Simulation summary

crystal, symmetry, theory, E_f [eV/atom]
triclinic AgAlSnTeS₃, P1, MACE-MPA-0+D3(BJ) (machine-learned potential), -0.53
Ti6CN5, P-3m1, PET-OMat-S (machine-learned potential), -1.64
NbWMo2Si8, Pmmm, r²SCAN, -0.42
SnPbMg2SeTe3, Pm, r2SCAN+rVV10, -0.71